r2SCAN run on MnPdTe4 (C2/m, monoclinic) (remark: doubtful) finished: mean atomic volume = 26.3 Å^3/atom
r2SCAN run on Ti2VSi2 (P4/mbm) finished: mean atomic volume = 14.5 Å^3/atom
r²SCAN+D3(BJ)-ATM+SOC run on W2P3 (C2/m, monoclinic) finished: mean atomic volume = 15.4 Å^3/atom
r2SCAN run on Nb2SC MAX phase finished: mean atomic volume = 13.8 Å^3/atom
MACE-MPA-0+D3(BJ) (machine-learned potential) run on Bi2SSe2 (R3m, rhombohedral) finished: mean atomic volume = 27.3 Å^3/atom
r2SCAN run on Pd2P (Fm-3m, cubic) finished: mean atomic volume = 15.3 Å^3/atom
HSE06 run on CsRbSr2Cl6 (Cmmm) finished: mean atomic volume = 35.3 Å^3/atom
PBEsol run on CaGa2Al (Pnma) finished: mean atomic volume = 20.7 Å^3/atom